Crystal & Space group & Method & Remark & ΔH$_{f}$ [eV/atom] \\
\hline
rhombohedral TaWMoAs$_{3}$ & R3 & PBEsol & - & -0.27 \\
monoclinic C$_{4}$Nb$_{5}$Mo$_{3}$ & Cm & PET-MAD-S 1.6 (machine-learned potential) & - & -0.43 \\
rhombohedral Ta$_{2}$Nb$_{2}$C$_{3}$ & R3m & optPBE-vdW & - & -0.61 \\
tetragonal Cd$_{2}$OS & I$\bar{4}$2d & HSE06 & - & -0.87 \\
trigonal BeZn$_{5}$S$_{3}$Te$_{3}$ & P3m1 & PBEsol & - & -0.55 \\
Sn3SeTe2 & Immm & LDA & doubtful: it includes the strain energy of another functional's geometry & -0.29 \\
NaLiSn2Cl6 & R3 & r2SCAN & - & -1.51 \\
Hg5STe4 & Imm2 & HSE06 & doubtful: it includes the strain energy of another functional's geometry & -0.26 \\